Calculations on fluorite-type strontium chloride in Fm-3m, #225 with DFT (LDA) (remark: doubtful: it includes the strain energy of another functional's geometry) yield a relative energy E_rel (reference: Pnnm structure) of -85.74 meV per atom.
With rev-vdW-DF2, we obtain for cobalt ditelluride in P63/mmc, #194 (remark: doubtful) a relative energy E_rel (reference: Pnnm structure) of 127.0 meV per atom.
With DFT-r2SCAN, we obtain for monoclinic CoSb2 in P21/c (remark: doubtful: it includes the strain energy of another functional's geometry) a relative energy E_rel (reference: Pnnm structure) of -7.80 meV per atom.
With DFT-r2SCAN, we obtain for indium monosulfide in P63mc, #186 a relative energy E_rel (reference: Pnnm structure) of 309.7 meV per atom.
With MACE-MPA-0 (machine-learned potential), we obtain for AgAs2 in Pa-3, #205 a relative energy E_rel (reference: Pnnm structure) of 55.73 meV per atom.